Calculated properties

- NbSbO5 (space group Cmc2_1, no. 36): PBEsol enthalpy of formation -1.94 eV atom⁻¹
- HfSnGe4Si2O16 (space group C2/m, no. 12): MACE-MPA-0 (machine-learned potential) enthalpy of formation -2.20 eV atom⁻¹